DFT results

PBEsol predicts that Pt substituting for Co in MnFe2Co2Ni7 in P4/mmm (1 in 8) has a unit-cell parameter a of 3.490 Å, a c lattice constant of 10.62 Å, an average distance from the impurity site to the 12 nearest atoms of 2.528 Å and a relative change in volume per atom of 1.150 %.